{"compound": "Cu₃Sn", "space_group": "P6₃/mmc, No. 194", "system": "+2.4% biaxial strain in the (11-20) plane, other dimensions held", "method": "DFT-PBEsol", "energy relative to the unstrained structure [meV atom⁻¹]": 12.53, "mean in-plane stress σ∥ (positive = tensile) [GPa]": 5.865}
{"compound": "Zr₃PdSi₃", "space_group": "C2/m, No. 12", "system": "+4.5% biaxial strain in the (001) plane", "method": "DFT-r2SCAN", "volume per atom [Å³ per atom]": 18}